Calculated properties

| Formula | Symmetry | Case | Theory | Remark | Formation energy from the elements [eV per atom] |
|---|---|---|---|---|---|
| RbZnInAs₂ | C2/m, monoclinic | - | PET-OMAD-S (machine-learned potential) | - | -0.32 |
| ScSeCl | Pmmn, orthorhombic | sheet, 1 layer | DFT (r2SCAN) | doubtful: it includes the strain energy of another functional's geometry | -2.17 |